First-principles data

Ti3SnO7 (P-1) by DFT-r2SCAN -> E<sub>f</sub> -2.9 eV atom⁻¹
SbAsSe<sub>3</sub> (R3m, no. 160) by r2SCAN+rVV10 -> E<sub>f</sub> -0.2 eV atom⁻¹
CuNbO<sub>3</sub> (C2/m, no. 12) by r2SCAN+U -> E<sub>f</sub> -2.2 eV atom⁻¹
PdAlSi (F-43m) by DFT-r2SCAN -> E<sub>f</sub> -0.5 eV atom⁻¹
LiGaSi<sub>7</sub>P<sub>2</sub> (P3m1, no. 156) by DFT-HSE06 -> E<sub>f</sub> -0.2 eV atom⁻¹
ordered Zr<sub>0.5</sub>Ti<sub>0.5</sub>Fe<sub>2</sub> (F-43m, no. 216) by DFT-r2SCAN -> E<sub>f</sub> -0.2 eV atom⁻¹
Fe<sub>8</sub>Co<sub>3</sub>Au (P4/mmm, no. 123) by DFT-r2SCAN -> E<sub>f</sub> -0.1 eV atom⁻¹
Ca3LaTa4C2N6 (R-3m) by DFT-r2SCAN -> E<sub>f</sub> -1.2 eV atom⁻¹
HfOS (hafnium oxysulfide) (P2<sub>1</sub>3, no. 198) by DFT-HSE06 -> E<sub>f</sub> -2.7 eV atom⁻¹
Y2Sc4SiS5 (Cmmm) by DFT-r2SCAN -> E<sub>f</sub> -1.9 eV atom⁻¹
CaSmBi<sub>2</sub> (R-3m, no. 166) by DFT-PBEsol -> E<sub>f</sub> -0.8 eV atom⁻¹
LaInSb<sub>2</sub> (Pnma, no. 62) by DFT-r2SCAN -> E<sub>f</sub> -0.8 eV atom⁻¹